Calculated properties

When LaRuIrGe2 (I-4m2, tetragonal) is calculated with r2SCAN, the real dielectric function ε1(633 nm) is 7.2 and the imaginary part of the dielectric function at 633 nm is 16. When BaAgBi2 (P4/nmm, tetragonal) is calculated with r²SCAN+rVV10, the real dielectric function ε1(633 nm) is 0.40 and the imaginary part of the dielectric function at 633 nm is 3.2. When Ba2Pt4GaGe3 (P-4m2) is calculated with r2SCAN, the real dielectric function ε1(633 nm) is -7.6 and the imaginary part of the dielectric function at 633 nm is 14. We ran r2SCAN on Rh2Pt (Pnma, orthorhombic) and found that its real dielectric function ε1(633 nm) is -35 and its imaginary part of the dielectric function at 633 nm is 29.